First-principles data

Calculations on Ni3Al3Ga (space group R-3m, rhombohedral) with BLYP (remark: doubtful: it includes the strain energy of another functional's geometry) yield a formation enthalpy of -0.45 eV atom⁻¹.

With r2SCAN meta-GGA, we obtain for the neutral N vacancy (VN) (2-fold site) in In4Al2N3P3 (space group Cm, monoclinic) (vs. pure elements, 36 atoms/cell) a defect formation enthalpy ΔH_f of 2.49 eV.

Calculations on Rh3NiAl6 (space group P3m1, trigonal) with PET-OMat-S (machine-learned potential) yield a minimum optical phonon frequency ω_min at the Γ point (imaginary modes negative) of 79.93 cm-1.

With GGA-PBEsol, we obtain for the (110) surface of VCo2Ga (space group Fm-3m) (8.0 Å film) a work function of 4.80 eV.

With SCAN+rVV10, we obtain for the (11-20) surface of Ca3STe2 (space group P-3m1) (6.4 Å film) an ionisation energy of 4.23 eV.

With r²SCAN+D3(BJ), we obtain for the neutral Zn vacancy (VZn) (site 4 of 5) in Cd5Zn5S8Se2 (space group Cm, monoclinic) (vs. pure elements, 40 atoms/cell) (remark: doubtful: it includes the strain energy of another functional's geometry) a defect formation enthalpy ΔH_f of 4.13 eV.

Calculations on the (001) surface of Ta2WC3 (space group I4/mmm) (13.2 Å film) with r²SCAN+rVV10 yield a surface energy per unit area of 1.70 J/m².

Calculations on a (010) slab of Pt5In (≈8-Å-thick layer, film plane {110} in the underlying cubic frame) with GGA-PBEsol yield a work function of 5.30 eV.

With MACE-MPA-0 (machine-learned potential), we obtain for the (001) surface of Ag4SnSe5 (space group I4/m, tetragonal) (10.9 Å thick) a surface energy per unit area of 0.20 J/m².

With r2SCAN meta-GGA, we obtain for YAu4 (space group C2/m) a lattice parameter a of 9.533 Å, a lattice parameter b of 4.202 Å and a cell length c of 6.719 Å.

With GGA-PBEsol, we obtain for the (110) surface of Ru2IrSi3 (space group P4/mmm, tetragonal) (10.4 Å thick) a work function of 4.93 eV.

Calculations on GaAl3N2P2 (space group Cm) with SOGGA11 yield a theoretical ε(lowest unoccupied) − ε(highest occupied) of 0.000 eV.

Calculations on the neutral Ti vacancy (VTi) in TiGeO4 (space group I41md, tetragonal) (simulation box of 48 atoms) with WC (remark: doubtful: the moment doesn't fit the electron count, so bands are partly filled on this k-mesh) yield a total magnetization of the cell of 2.265 Bohr magnetons and a largest atomic spin magnetic moment of 0.665 Bohr magnetons.

With GGA-PBEsol, we obtain for the (010) surface of Pt3Ni4 (space group Immm, orthorhombic) (3.6 Å thick) a surface energy per unit area of 2.41 J/m².

Calculations on a (001) film of ScZr8 (about 9 Å thick) with HSE06 hybrid DFT yield a theoretical energy gap of 0.00 eV.

Calculations on an isolated sheet of HfZrS3Se (space group C2/m, monoclinic) (5 ML) with HSEsol yield an ionisation energy of 6.65 eV.

With MACE-MPA-0 (machine-learned potential), we obtain for BaRu2O6 (space group P-31m, trigonal) a formation enthalpy of -1.61 eV atom⁻¹.

Calculations on the (010) surface of InGa3AlP5 (space group Cm, monoclinic) (3.9 Å thick) with HSE06 hybrid DFT yield a theoretical direct band gap of 2.714 eV.

Calculations on a Mo substitutional on W (MoW) in WIr3 (space group Pm-3m, cubic) (substitution level 1/8) with GGA-PBEsol yield a D(E) averaged from about 0.4 eV below to about 0.4 eV above E_F of 0.754 states/eV per atom.

Calculations on the (11-20) surface of RbPdF6 (space group R-3m) (11.6 Å film) with r²SCAN+rVV10 yield a surface energy per unit area of 0.21 J/m².

Calculations on the (100) surface of Ti4MoC4 (space group I4/m, tetragonal) (6.8 Å thick) with r2SCAN meta-GGA yield a D(E) averaged from about 0.2 eV below to about 0.2 eV above E_F of 0.461 states/eV per atom.

Calculations on Mg6Ir2Rh (space group P-3m1, trigonal) with PET-OMAD-S (machine-learned potential) yield a V/N of 16.3 Å^3/atom.

With HSE06 hybrid DFT, we obtain for the (11-20) surface of La2IrAg (space group R-3m) (8.4 Å film) a theoretical energy gap of 0.00 eV.

Calculations on TiMo8 (space group I4/mmm, tetragonal) with PET-OMat-S (machine-learned potential) yield a bulk modulus B_0 of 233 GPa.